Computed values

CaSr₅O₆ (C2/m, No. 12) (-1% biaxial strain in the (010) plane) was studied in MACE-MPA-0 (machine-learned potential), where its strain energy per atom equals 1.995 meV per atom and its half-trace of the in-plane stress tensor (compression negative) equals -1.911 GPa.

Co₉WTa₂ (R3m, No. 160) (+1% biaxial strain in the (10-10) plane) was studied in EAM (force field), where its strain energy per atom equals 1.542 meV per atom and its half-trace of the in-plane stress tensor (compression negative) equals 1.965 GPa.

ZnBaSb₂ (P4/nmm, No. 129) (+2.4% biaxial strain in the (001) plane, other dimensions held) was studied in rev-vdW-DF2, where its strain energy per atom equals 10.98 meV per atom and its half-trace of the in-plane stress tensor (compression negative) equals 2.189 GPa.

Within PET-MAD-S 1.6 (machine-learned potential), SnCr₂Nb₆ (Imm2, No. 44) (-1.5% biaxial strain in the (001) plane) is found to have a strain energy per atom of 4.920 meV per atom and a half-trace of the in-plane stress tensor (compression negative) of -3.213 GPa.

Tl₂O (R-3m, No. 166) (+0.75% uniaxial strain along [11-20]) was studied in PET-MAD-S 1.6+D3(BJ) (machine-learned potential), where its strain energy per atom equals 0.206 meV per atom and its axial stress under uniaxial loading (tensile positive) equals 0.356 GPa.

Within PET-OMAD-S (machine-learned potential), Ni₂B (I4/mcm, No. 140) (+1% uniaxial strain along [001]) is found to have a strain energy per atom of 0.696 meV per atom and an axial stress under uniaxial loading (tensile positive) of 2.631 GPa.

Within r2SCAN, InRhRuHf (P-43m, No. 215) (+3% biaxial strain in the (111) plane) is found to have a strain energy per atom of 32.79 meV per atom and a half-trace of the in-plane stress tensor (compression negative) of 10.29 GPa.

MnVBaP₂ (I-4m2, No. 119) (-1.5% biaxial strain in the (001) plane) was studied in SevenNet-l3i5 (machine-learned potential), where its strain energy per atom equals 3.001 meV per atom and its half-trace of the in-plane stress tensor (compression negative) equals -1.705 GPa.

Within MACE-MPA-0 (machine-learned potential), Sc2SbSe (R-3m) (-1.2% biaxial strain in the (11-20) plane) is found to have a strain energy per atom of 2.663 meV per atom and a half-trace of the in-plane stress tensor (compression negative) of -1.583 GPa.

Ruddlesden–Popper Ti₂Sr₃O₇ (I4/mmm, No. 139) (+1.5% biaxial strain in the (100) plane, other dimensions held) was studied in PBEsol, where its strain energy per atom equals 5.856 meV per atom and its half-trace of the in-plane stress tensor (compression negative) equals 5.040 GPa.

GaIn₇Sb₈ (P-4m2, No. 115) (-1.6% uniaxial strain along [110]) was studied in PBEsol, where its strain energy per atom equals 0.903 meV per atom and its axial stress under uniaxial loading (tensile positive) equals -0.565 GPa.

Within r2SCAN, trirutile-type Bi₂MgO₆ (-1.5% uniaxial strain along [110]) is found to have a strain energy per atom of 2.615 meV per atom and an axial stress under uniaxial loading (tensile positive) of -4.036 GPa.

K2PtBr6 (P4/mnc) (+2.25% biaxial strain in the (001) plane) was studied in PET-OMAD-S (machine-learned potential), where its strain energy per atom equals 1.213 meV per atom and its half-trace of the in-plane stress tensor (compression negative) equals 0.269 GPa.

Within r2SCAN, RbKSe₂O₈F₂ (P1, No. 1) (-2% biaxial strain in the (010) plane) is found to have a strain energy per atom of 2.422 meV per atom and a half-trace of the in-plane stress tensor (compression negative) of -0.926 GPa.

Within PBEsol, Ga₂Te₅ (I4/m, No. 87) (+3% uniaxial strain along [100]) is found to have a strain energy per atom of 3.337 meV per atom and an axial stress under uniaxial loading (tensile positive) of 1.202 GPa.

InAl2GaSb3As (Pm) (+2% biaxial strain in the (001) plane) was studied in PBEsol, where its strain energy per atom equals 7.005 meV per atom and its half-trace of the in-plane stress tensor (compression negative) equals 1.906 GPa.